Calculated properties

compound & symmetry & case & functional & result \\
\hline
InAt & Fm-3m & - & HSE06 & net magnetization 0.00 μB per atom \\
Sr2AlVO6 & Fm-3m & - & r²SCAN & E_ST (hole) 0.17 eV; self-trapped hole (STH) level above E_v 0.78 eV \\
Ta2S3 & P2_1/m & - & r²SCAN & net magnetization 0.00 μB per atom \\
Ca3PbO & P6_3/mmc & - & HSE06 & theoretical smallest direct band-gap energy E_g,dir 0.82 eV; theoretical band gap including spin-orbit coupling 0.52 eV; crystal density 4.81 g/cm3; E_compound − E_competing phases 22 meV/atom \\
Ba4Bi2Te & I-42d & neutral vacancy on the tellurium sublattice & r2SCAN+rVV10 & total magnetic moment difference (cell with one vacancy minus perfect cell) 0.00 Bohr magnetons \\
CaScBO4 & Pnma & - & HSE06 & theoretical band-gap energy 6.02 eV \\
Cu3Ta2O8 & P-1 & - & r²SCAN & maximum atomic magnetic moment μ_max 0.68 Bohr magnetons; magnetisation μ_0M 0.00 T; magnetic energy difference ΔE = E_other − E_FM (lowest-energy other order) -9 meV per magnetic atom \\
La3BiO3 & C2/m & - & r²SCAN & net magnetization 0.00 μB per atom \\